Simulation summary

We ran r2SCAN on rhombohedral potassium niobium oxide and found that its average atomic basin volume of potassium from Bader analysis is 15.8 Å3, its average atomic basin volume of niobium from Bader analysis is 9.2 Å3 and its average atomic basin volume of oxygen from Bader analysis is 13.4 Å3.

We ran r2SCAN on tetragonal YV2Ge2 (No. 139) and found that its average atomic basin volume of yttrium from Bader analysis is 15.3 Å3, its average atomic basin volume of vanadium from Bader analysis is 13.3 Å3 and its average atomic basin volume of germanium from Bader analysis is 23.0 Å3.

When monoclinic Ca2Pt6Sb (No. 12) is calculated with r2SCAN, the average atomic basin volume of calcium from Bader analysis is 12.7 Å3, the average atomic basin volume of platinum from Bader analysis is 21.3 Å3 and the average atomic basin volume of antimony from Bader analysis is 17.9 Å3.

We ran r²SCAN+U on monoclinic MnPtO4 (No. 14) and found that its average atomic basin volume of manganese from Bader analysis is 6.7 Å3, its average atomic basin volume of platinum from Bader analysis is 12.1 Å3 and its average atomic basin volume of oxygen from Bader analysis is 10.3 Å3.

When triclinic C18H14Cl4CuN4O10 (No. 2) is calculated with r²SCAN+rVV10, the average atomic basin volume of copper from Bader analysis is 9.3 Å3, the average atomic basin volume of carbon from Bader analysis is 8.2 Å3, the average atomic basin volume of oxygen from Bader analysis is 15.6 Å3, the average atomic basin volume of nitrogen from Bader analysis is 13.2 Å3, the average atomic basin volume of hydrogen from Bader analysis is 3.4 Å3 and the average atomic basin volume of chlorine from Bader analysis is 27.9 Å3.

When YIn2CrS6 (R3) is calculated with r2SCAN, the average atomic basin volume of yttrium from Bader analysis is 14.4 Å3, the average atomic basin volume of indium from Bader analysis is 16.0 Å3, the average atomic basin volume of chromium from Bader analysis is 10.0 Å3 and the average atomic basin volume of sulfur from Bader analysis is 26.8 Å3.

We ran r²SCAN+U on orthorhombic CuSbF7 (No. 74) and found that its average atomic basin volume of copper from Bader analysis is 8.9 Å3, its average atomic basin volume of antimony from Bader analysis is 8.2 Å3 and its average atomic basin volume of fluorine from Bader analysis is 15.5 Å3.

When Mg8Pt (I4/mmm) is calculated with r2SCAN, the average atomic basin volume of magnesium from Bader analysis is 13.5 Å3 and the average atomic basin volume of platinum from Bader analysis is 63.2 Å3.

We ran r²SCAN+rVV10 on tetragonal Ba7InSb2O2 (No. 139) and found that its average atomic basin volume of barium from Bader analysis is 29.6 Å3, its average atomic basin volume of indium from Bader analysis is 56.6 Å3, its average atomic basin volume of antimony from Bader analysis is 59.6 Å3 and its average atomic basin volume of oxygen from Bader analysis is 16.8 Å3.

When monoclinic RbBiZnSe3 (No. 11) is calculated with r²SCAN+rVV10, the average atomic basin volume of rubidium from Bader analysis is 28.1 Å3, the average atomic basin volume of bismuth from Bader analysis is 23.5 Å3, the average atomic basin volume of zinc from Bader analysis is 14.3 Å3 and the average atomic basin volume of selenium from Bader analysis is 36.5 Å3.

When triclinic CuC5NH5Cl3 (No. 2) is calculated with r²SCAN+rVV10, the average atomic basin volume of nitrogen from Bader analysis is 12.7 Å3, the average atomic basin volume of hydrogen from Bader analysis is 4.4 Å3, the average atomic basin volume of copper from Bader analysis is 11.4 Å3, the average atomic basin volume of carbon from Bader analysis is 10.1 Å3 and the average atomic basin volume of chlorine from Bader analysis is 27.9 Å3.

We ran r2SCAN on rhombohedral CaRh2TeO6 (No. 146) and found that its average atomic basin volume of calcium from Bader analysis is 11.7 Å3, its average atomic basin volume of rhodium from Bader analysis is 12.3 Å3, its average atomic basin volume of tellurium from Bader analysis is 14.7 Å3 and its average atomic basin volume of oxygen from Bader analysis is 11.3 Å3.

When orthorhombic TiTa6Rh (No. 38) is calculated with r2SCAN, the average atomic basin volume of titanium from Bader analysis is 10.9 Å3, the average atomic basin volume of tantalum from Bader analysis is 17.7 Å3 and the average atomic basin volume of rhodium from Bader analysis is 20.2 Å3.

When monoclinic Sr8PtAu2N (No. 10) is calculated with r2SCAN, the average atomic basin volume of strontium from Bader analysis is 29.4 Å3, the average atomic basin volume of platinum from Bader analysis is 58.6 Å3, the average atomic basin volume of gold from Bader analysis is 58.5 Å3 and the average atomic basin volume of nitrogen from Bader analysis is 24.9 Å3.

We ran r²SCAN+rVV10 on triclinic LiPtH2F8 (No. 2) and found that its average atomic basin volume of lithium from Bader analysis is 3.0 Å3, its average atomic basin volume of platinum from Bader analysis is 11.2 Å3, its average atomic basin volume of hydrogen from Bader analysis is 1.1 Å3 and its average atomic basin volume of fluorine from Bader analysis is 14.2 Å3.

We ran r2SCAN on VRh2Pt (Ama2) and found that its average atomic basin volume of vanadium from Bader analysis is 9.0 Å3, its average atomic basin volume of rhodium from Bader analysis is 14.7 Å3 and its average atomic basin volume of platinum from Bader analysis is 16.7 Å3.